Calculated properties

1. amorphous-phase La$_{2}$Si$_{2}$O$_{7}$, one H2O molecule, at one cell's bottleneck, in a ring of 2 La, 3 Si and 5 O atoms, centred 1.29 Å from the nearest atom of the undisturbed glass, closest contact H to O 1.82 Å: r2SCAN+rVV10 (remark: a learned potential made the glass; bonds of the glass change; for the intact gas, which may also react with the glass; a lower path may be missing) length of the hop over the barrier 2.3 Å, largest net move of an atom of the glass in the hop over the barrier 0.8 Å, barrier of that single hop from its shallower side (at coarser settings) 0.31 eV, barrier of that single hop from its deeper side (at coarser settings) 0.64 eV
2. amorphous-phase MgAl$_{2}$O$_{4}$, one H2 molecule, at one cell's bottleneck, in a ring of 4 Al, 1 Mg and 5 O atoms, centred 1.55 Å from the nearest atom of the undisturbed glass, closest contact H to O 1.89 Å: r2SCAN+rVV10 (remark: a learned potential made the glass) length of the hop over the barrier 5.4 Å, largest net move of an atom of the glass in the hop over the barrier 0.2 Å, barrier of that single hop from its shallower side (at coarser settings) 0.73 eV, barrier of that single hop from its deeper side (at coarser settings) 1.88 eV